We ran SevenNet-0 (machine-learned potential) on V2MnNi3Ga2 (space group Pn-3m) and found that its transverse elastic wave velocity in the polycrystal is 1.017 km s⁻¹ and its Debye temperature from elastic wave velocities is 150.8 K. When InAl7Pt6Si (space group P1, triclinic) is calculated with r²SCAN, the transverse elastic wave velocity in the polycrystal is 2.753 km s⁻¹ and the Debye temperature from elastic wave velocities is 361.1 K. When NiRh2Pd2 (space group Cm, monoclinic) is calculated with SevenNet-l3i5 (machine-learned potential), the transverse elastic wave velocity in the polycrystal is 2.377 km s⁻¹ and the Debye temperature from elastic wave velocities is 329.3 K. When Ag2Pd2CaSr (space group Imm2, orthorhombic) is calculated with r²SCAN, the transverse elastic wave velocity in the polycrystal is 1.982 km s⁻¹ and the Debye temperature from elastic wave velocities is 240.1 K. When Co2Ni2CuRu2 (space group Pm) is calculated with SevenNet-0 (machine-learned potential), the transverse elastic wave velocity in the polycrystal is 2.234 km s⁻¹ and the Debye temperature from elastic wave velocities is 329.4 K. We ran PBEsol on Nb2Ta3Te4 (space group Cm, monoclinic) and found that its transverse elastic wave velocity in the polycrystal is 2.008 km s⁻¹ and its Debye temperature from elastic wave velocities is 242.0 K. When MgCd3Zn2Te5Se (space group Cm) is calculated with MACE-MPA-0 (machine-learned potential), the transverse elastic wave velocity in the polycrystal is 1.678 km s⁻¹ and the Debye temperature from elastic wave velocities is 174.8 K. When VNb3Ta2Ge4 (space group Amm2, orthorhombic) is calculated with PET-OMAD-S (machine-learned potential), the transverse elastic wave velocity in the polycrystal is 2.670 km s⁻¹ and the Debye temperature from elastic wave velocities is 354.1 K. We ran PET-OMat-S (machine-learned potential) on Cd4Mg2TeSe5 (space group P1, triclinic) and found that its transverse elastic wave velocity in the polycrystal is 1.791 km s⁻¹ and its Debye temperature from elastic wave velocities is 192.8 K. We ran PET-MAD-S 1.6 (machine-learned potential) on BiNb12Sb3 (space group Fm-3, cubic) and found that its transverse elastic wave velocity in the polycrystal is 2.964 km s⁻¹ and its Debye temperature from elastic wave velocities is 370.0 K. When Cu4Ce4O4TeS3 (space group I4mm, tetragonal) is calculated with SevenNet-0 (machine-learned potential), the transverse elastic wave velocity in the polycrystal is 2.055 km s⁻¹ and the Debye temperature from elastic wave velocities is 267.6 K. We ran PBEsol on Bi3Cs3S3TeSe2 (space group Cm, monoclinic) and found that its transverse elastic wave velocity in the polycrystal is 1.780 km s⁻¹ and its Debye temperature from elastic wave velocities is 185.1 K. When Zn2SiGeP3Sb (space group P1) is calculated with LDA, the transverse elastic wave velocity in the polycrystal is 3.305 km s⁻¹ and the Debye temperature from elastic wave velocities is 399.0 K. When Nb2WRh3Al6 (space group Cmmm) is calculated with r²SCAN, the transverse elastic wave velocity in the polycrystal is 3.371 km s⁻¹ and the Debye temperature from elastic wave velocities is 457.5 K. We ran PET-OMat-S (machine-learned potential) on Al6Co6Nb2WTa (space group I4mm, tetragonal) and found that its transverse elastic wave velocity in the polycrystal is 2.799 km s⁻¹ and its Debye temperature from elastic wave velocities is 387.8 K. When Sc3LaN2O3 (space group Cm, monoclinic) is calculated with MACE-MPA-0+D3(BJ) (machine-learned potential), the transverse elastic wave velocity in the polycrystal is 3.233 km s⁻¹ and the Debye temperature from elastic wave velocities is 451.4 K.